DFT results

Crystal, Case, Method, Remark, Result
α-cristobalite SiO2(101) with 4.9 single silanols per nm², "etch step (*O)GeF3 + HCl(g) → *OH + GeClF3(g) (HCl breaking the last Ge-O back bond; once the site has reacted with 2 HF; Ge in place of the reacting Si atom; the site also has a dative bond to *OH), 1.63 nm² cell", transition-state theory on r2SCAN+rVV10, this method missed its lab check on barriers, log10(r/s⁻¹) for barrier crossing per vacant site from the gas at 1 Torr and 25 °C -6.0; log10(r/s⁻¹) for barrier crossing per vacant site from the gas at 1 Torr and 250 °C -2.3; log10(r/s⁻¹) for barrier crossing per vacant site from the gas at 1 Torr and 600 °C -0.3; log10(k/s⁻¹) for barrier crossing from the adsorbed state at 25 °C -2.9; log10(k/s⁻¹) for barrier crossing from the adsorbed state at 250 °C 3.5; log10(k/s⁻¹) for barrier crossing from the adsorbed state at 600 °C 6.9
gas-phase dissociative electron attachment e⁻ + PCl2(OtBu) → PCl2 + OtBu⁻, -, ωB97M-V//ωB97X-D3(BJ), not checked against measurements, "E_th (thermochemical, 0 K) 1.95 eV"
clean Ru(0001) surface, "inhibitor layer of thiophene (bound by thiophene → C4H4S*), in-plane cell area 1.57 nm²", RPBE//r2SCAN+rVV10, r2SCAN+rVV10 missed its lab check on layers' densities and losses, incremental reaction energy per molecule from 0 to 0.6 molecules per nm² -2.17 eV; incremental reaction energy per molecule from 0.6 to 1.3 molecules per nm² -1.92 eV; incremental reaction energy per molecule from 1.3 to 1.9 molecules per nm² -1.83 eV
gas-phase cleavage of SiF(NH3)⁺ into SiF and NH3 with charge retention on NH3, -, ωB97M-V//ωB97X-D3(BJ), not checked against measurements, reaction energy for dissociation at 0 K 5.08 eV